| formula | symmetry | case | method | remark | result |
|---|---|---|---|---|---|
| (101̄0)-oriented Ba3 Fe1 O6 Sb2 surface | P3̄m1 | film thickness 5.0 Å | DFT (PBEsol) | not the ground state | theoretical energy band gap 0.00 eV |
| (101)-oriented Ag1 Hf2 Zn2 surface | P4/mbm | film thickness 10.2 Å | MS1 | doubtful: it includes the strain energy of another functional's geometry | surface energy σ 1.92 J/m² |
| zinc thiogallate | P4̄2m | P_S, sublattice concentration 1/16 | DFT-LDA | - | total magnetic moment per cell 1 μ_B; maximum spin magnetic moment on a single atom 0.666 μ_B |
| C6 Ge1 Si3 | Cm | - | optB86b-vdW | doubtful: it includes the strain energy of another functional's geometry | mixing energy relative to Si₂C₃ and Ge₂C₃ in the Cm structure -9.888 meV/atom |
| Pd1 Te4 Ti1 | P3̄m1 | Sn_Ti, sublattice concentration 1/4 | r2SCAN+rVV10 | - | ΔE_sub 1.91 eV |
| Cu1 Na1 S3 Ti1 | Pnma | Pt_Cu, sublattice concentration 1/8 | vdW-DF2 | - | theoretical energy separation between the highest filled and lowest empty states 0.000 eV |
| C5 Hf2 Nb2 V1 | R3m | Mo_V, sublattice concentration 1/4 | r2SCAN meta-GGA | - | density of electronic states g(E) within roughly 0.4 eV on either side of the Fermi level 0.296 states/eV per atom |
| Hf3 Se8 Ti1 | P2/m | As_Se (site 3 of 4), As doping level: 12.5% | rVV10 | - | density of electronic states g(E) within roughly 0.4 eV on either side of the Fermi level 0.295 states/eV per atom |
| (110)-oriented Au1 Ca1 La1 Pd1 surface | F4̄3m | film thickness 12.7 Å | DFT (PBEsol) | - | theoretical energy band gap 0.00 eV |
| (001)-oriented Au4 Si1 surface | C222₁ | film thickness 7.8 Å | r2SCAN+SOC | - | theoretical energy band gap 0.00 eV |
| (110)-oriented Al1 Nb1 Rh1 Ru1 surface | P4mm | film thickness 4.2 Å | DFT (PBEsol) | - | density of electronic states g(E) within roughly 0.2 eV on either side of the Fermi level 0.701 states/eV per atom |
| Al4 As1 P1 Sb2 | Amm2 | Al_Sb⁰, supercell size: 48 atoms | r2SCAN meta-GGA | - | theoretical largest E_g near the Fermi energy 0.307 eV; theoretical energy separation between the highest filled and lowest empty states 0.307 eV |
| Co1 Fe1 Ga1 V1 | F4̄3m | - | WC | - | density of electronic states g(E) within roughly 0.4 eV on either side of the Fermi level 0.858 states/eV per atom; spin polarization around the Fermi energy 45.50 %; maximum spin magnetic moment on a single atom 0.552 μ_B |
| Co1 H6 La1 | R3̄m | Nd_La, sublattice concentration 1/4 | DFT (PBEsol) | - | total magnetic moment per cell 3 μ_B; maximum spin magnetic moment on a single atom 2.944 μ_B |
| Ag1 Al8 Cu1 W2 | P312 | - | r2SCAN-L | - | density of electronic states g(E) within roughly 0.4 eV on either side of the Fermi level 0.502 states/eV per atom |
| (112̄0)-oriented In2 P2 Sr1 surface | R3̄m | film thickness 6.1 Å | HSE06 hybrid DFT | - | electron affinity (EA) 3.52 eV |